First-principles data

hexagonal TiZn$_{3}$(0001) in #194, 4.3 Å slab by HSE => WF 4.45 eV
trigonal Y$_{2}$ZnGa$_{3}$(11$\bar{2}$0) in #156, 8.7 Å slab by GGA-PBEsol => WF 4.17 eV
tetragonal CaPd$_{4}$Sn$_{2}$(101) in #140, 8.7 Å slab by DFT-LDA => WF 4.20 eV
rhombohedral NiSnSb(0001) in #166, 7.0 Å slab by r²SCAN => WF 4.42 eV
FeNi5 in Cmmm, (010) surface, 10.4 Å film by HSEsol (remark: doubtful: the run may have ended in a false, metastable or unconverged electronic or spin state) => WF 4.47 eV
USi3 in Pm-3m, (111) surface, 11.5 Å film by N12 => WF 3.53 eV
orthorhombic BaCuGa$_{2}$(001) in #63, 10.6 Å slab by EV93 => WF 2.52 eV
InSbTe4 in C2/m, (010) surface, 8.6 Å film by mBEEF => WF 5.17 eV
trigonal IrNi$_{3}$Se$_{8}$ in #164, nanosheet, 3L by vdW-DF-cx => WF 5.25 eV
RuPdGa2 in P4/mmm, (110) surface, 6.5 Å film by r²SCAN+SOC => WF 4.78 eV
orthorhombic VFe$_{2}$Pd$_{6}$(010) in #69, 11.2 Å slab by r²SCAN (remark: doubtful) => WF 4.53 eV
tetragonal InSn$_{2}$Se$_{4}$(110) in #122, 3.5 Å slab by HSE (remark: doubtful) => WF 5.18 eV
orthorhombic TiAu$_{2}$Zn$_{2}$(001) in #63, 8.6 Å slab by vdW-DF-cx => WF 4.00 eV
Mg$_{2}$CuAl, (0001) slab, thickness t ≈ 13 Å (ordered-cell indices) by GGA-PBEsol => WF 2.87 eV
tetragonal Sr$_{2}$NiH$_{5}$(100) in #107, 5.2 Å slab by HSE (remark: doubtful) => WF 1.96 eV
monoclinic Ca$_{3}$Mg$_{2}$Ga$_{4}$(110) in #12, 12.4 Å slab by DFT-LDA => WF 2.92 eV
tetragonal Ag$_{2}$Sn(100) in #139, 9.1 Å slab by r²SCAN => WF 4.13 eV
MgZr3Co2 in P4/mmm, (110) surface, 8.6 Å film by HSE (remark: doubtful) => WF 3.61 eV
triclinic SnHgS$_{2}$(110) in #2, 9.2 Å slab by DFT-LDA => WF 5.05 eV
PtSSe, I substitutional on Se (site 3 of 4) in a sheet, substituted fraction x = 1/12 by r²SCAN (remark: doubtful) => WF 4.69 eV
NbMo$_{3}$S$_{4}$Se$_{4}$, Fe substitutional on Mo (next to 2 S and 4 Se) in a sheet, 16.7% Fe-doped by r²SCAN => WF 5.34 eV
rhombohedral Au$_{2}$AgCuIn(11$\bar{2}$0) in #160, 4.5 Å slab by HSE => WF 4.57 eV
hexagonal MnAl$_{5}$(10$\bar{1}$0) in #182, 12.4 Å slab by r²SCAN (remark: doubtful) => WF 4.13 eV
orthorhombic CrIrCo$_{2}$(001) in #63, 8.0 Å slab by r²SCAN (remark: doubtful) => WF 4.88 eV
monoclinic Zr$_{5}$Ru(100) in #12, 20.5 Å slab by r²SCAN+SOC => WF 3.41 eV
Ca2Au2Cu in Immm, (100) surface, 6.3 Å film by TM => WF 3.35 eV
Zr2AuAg in I4/mmm, (100) surface, 10.6 Å film by r²SCAN => WF 3.75 eV
rhombohedral Ta$_{3}$W$_{3}$Mo(11$\bar{2}$0) in #160, 11.3 Å slab by r²SCAN => WF 4.77 eV
Zr3Ti2Ag in P4/mmm, (110) surface, 4.3 Å film by r²SCAN => WF 3.87 eV
tetragonal RhSn$_{4}$(001) in #142, 11.6 Å slab by HSE => WF 4.43 eV
orthorhombic AgInBi(100) in #71, 6.2 Å slab by r²SCAN+SOC => WF 3.87 eV
rhombohedral Pt$_{2}$Ag$_{3}$(10$\bar{1}$1) in #166, 7.2 Å slab by HSE => WF 4.69 eV